Calculated properties

## KIr8Ga6Bi2 (P4/mmm)
r²SCAN results
modulus of elasticity in shear: 44 GPa
modulus of elasticity in tension: 112 GPa